Calculated properties

Crystal  Symmetry  Case  Functional  Calculated band gap [eV]
trigonal HfZr3P4  P-3m1  [11-20], [1-100] shear strain component = +3.38%  DFT (PBEsol)  0.00